Simulation summary

With r2SCAN+rVV10 with HSE06 band edges, we obtain for the R-3m Sb2Te2Se(0001)/P2/c InTaO4(010) heterojunction a valence band offset ΔEv (positive if lower in the substrate) of 2.90 eV and a conduction band offset ΔEc (positive if lower in the substrate) of -2.25 eV. Calculations on a Fm-3m Al(111)/P-1 Bi4O7(100) stack, lattice match 2 with r2SCAN+rVV10 with HSE06 band edges (remark: this method failed a lab check: a barrier's change between two metals on one substrate) yield an electron barrier height of 1.15 eV and a hole barrier height of 0.942 eV. Calculations on the C2/c Bi2Ti4O11(100)/R-3m Bi2GeTe4(0001) heterojunction with r2SCAN+rVV10 with HSE06 band edges yield a valence band offset ΔEv (positive if lower in the substrate) of -1.68 eV and a conduction band offset ΔEc (positive if lower in the substrate) of 1.53 eV. Calculations on P-3m1 Er2O2Se(01-11) on a P42/mnm SnO2(101) substrate with r2SCAN+rVV10 yield a work of separation of 1.92 J/m2, a minimum atom–atom distance between film and substrate of 2.09 Å and an interface dipole Δ of -1.18 eV.